Calculated properties

According to r2SCAN, a substitutional C impurity at the Be site (C_{Be}) in wurtzite BeO has a carbon Bader net charge at a total defect charge of +2 of 1.99 e, a carbon Bader net charge at a total defect charge of 0 of 0.78 e, a carbon Bader net charge at a total defect charge of -2 of -0.33 e, a carbon Bader net charge at a total defect charge of -3 of -1.08 e and a carbon Bader net charge at a total defect charge of -4 of -1.83 e.
At the r2SCAN level, C at an interstitial site (C_{i}) in rhombohedral YOF in R-3m, no. 166 shows a carbon Bader net charge at a total defect charge of +4 of 2.28 e, a carbon Bader net charge at a total defect charge of +2 of 1.00 e, a carbon Bader net charge at a total defect charge of +1 of 0.39 e and a carbon Bader net charge at a total defect charge of 0 of -0.14 e.
According to r2SCAN, a substitutional C impurity at the As site (C_{As}) in GaAs has a carbon Bader net charge at a total defect charge of -1 of -1.42 e.
At the r2SCAN+rVV10 level, a neutral C atom on P's site in clean GaP(001)-2×4 with mixed dimers (2.36 nm² cell) shows a Bader charge of the C atom (in the third atomic layer) of -1.44 e, a Bader charge of the C atom (in the fifth atomic layer) of -1.45 e and a Bader charge of the C atom (in the seventh atomic layer) of -1.46 e.
At the r2SCAN level, a substitutional C impurity at the N site (C_{N}) in InN shows a carbon Bader net charge at a total defect charge of 0 of -1.39 e.
At the r2SCAN level, a substitutional C impurity at the O site (C_{O}) in cubic Y2O3 in Ia-3, no. 206 shows a carbon Bader net charge at a total defect charge of +4 of 1.07 e, a carbon Bader net charge at a total defect charge of +3 of 0.40 e, a carbon Bader net charge at a total defect charge of +2 of -0.18 e, a carbon Bader net charge at a total defect charge of 0 of -1.34 e, a carbon Bader net charge at a total defect charge of -1 of -1.78 e and a carbon Bader net charge at a total defect charge of -2 of -2.17 e.
At the r2SCAN+rVV10 level, a substitutional C impurity at the Ge site (C_{Ge}) in cristobalite-like GeSe2 in I-42d, no. 122 shows a carbon Bader net charge at a total defect charge of 0 of -0.55 e and a carbon Bader net charge at a total defect charge of -2 of -0.55 e.
At the LAK level, C on O's site in a stack of orthorhombic Hf0.5Zr0.5O2 between W(001) electrodes (in the electrode's outer plane at interface 1, at a site bonded to 2 Hf + 1 W, 7.5×10¹³ per cm²) (remark: one site in one model; the defect moves or rebonds away from this site) shows a qB(C), the net Bader charge of -1.94 e.
At the r2SCAN level, C on O's site in tetragonal PbTiO3 in P4mm (on the 2c site with 2 Ti neighbours at a mean 1.97 Å) shows a carbon Bader net charge at a total defect charge of +4 of 1.15 e and a carbon Bader net charge at a total defect charge of -2 of -1.57 e.
According to r2SCAN+rVV10, C at an interstitial site (C_{i}) in Te-I has a carbon Bader net charge at a total defect charge of +2 of -1.12 e, a carbon Bader net charge at a total defect charge of +1 of -1.13 e, a carbon Bader net charge at a total defect charge of 0 of -1.17 e, a carbon Bader net charge at a total defect charge of -1 of -1.07 e and a carbon Bader net charge at a total defect charge of -2 of -1.16 e.
According to r2SCAN, C at an interstitial site (C_{i}) in ferroelectric orthorhombic ZrO2 has a carbon Bader net charge at a total defect charge of +4 of 2.30 e, a carbon Bader net charge at a total defect charge of +2 of 1.14 e, a carbon Bader net charge at a total defect charge of 0 of 0.08 e, a carbon Bader net charge at a total defect charge of -1 of -0.38 e and a carbon Bader net charge at a total defect charge of -2 of -0.84 e.
According to r2SCAN, C at an interstitial site (C_{i}) in Ge has a carbon Bader net charge at a total defect charge of +1 of -1.30 e, a carbon Bader net charge at a total defect charge of 0 of -1.42 e and a carbon Bader net charge at a total defect charge of -1 of -1.31 e.
According to r2SCAN, a substitutional C impurity at the Hf site (C_{Hf}) in m-HfO2 (remark: this charge state isn't settled) has a carbon Bader net charge at a total defect charge of +3 of 2.36 e, a carbon Bader net charge at a total defect charge of 0 of 2.35 e, a carbon Bader net charge at a total defect charge of -2 of 1.21 e and a carbon Bader net charge at a total defect charge of -4 of 0.12 e.
According to r2SCAN+rVV10, a substitutional C impurity at the W site (C_{W}) in 2H-WSe2 has a carbon Bader net charge at a total defect charge of +1 of -0.80 e, a carbon Bader net charge at a total defect charge of -1 of -0.78 e and a carbon Bader net charge at a total defect charge of -2 of -0.77 e.
At the r2SCAN level, a substitutional C impurity at the Al site (C_{Al}) in rhombohedral perovskite LaAlO3 shows a carbon Bader net charge at a total defect charge of +1 of 2.34 e, a carbon Bader net charge at a total defect charge of 0 of 1.65 e and a carbon Bader net charge at a total defect charge of -1 of 1.17 e.
At the r2SCAN level, C at an interstitial site (C_{i}) in ordered Ge0.25Si0.75 in P-4m2, no. 115 (atomically ordered alloy) (remark: may be far off, from a poor partition) shows a carbon Bader net charge at a total defect charge of +1 of -2.43 e, a carbon Bader net charge at a total defect charge of 0 of -2.73 e and a carbon Bader net charge at a total defect charge of -1 of -2.73 e.